Calculated properties

Compound; Space group; System; Theory; Remark; Axial ⁹¹Zr hyperfine coupling b (A∥ = a + 2b) [MHz]
monoclinic ZrO2; P21/c; Si on Zr's site, charge -1, spin 1/2, about C1 symmetry, nucleus: Zr with 7 O at 2.04 to 2.28 Å, 3.46 Å from the atom with the most spin; DD-PBE0 on HSE06 geometries; the isotropic part lacks core polarization; -1.20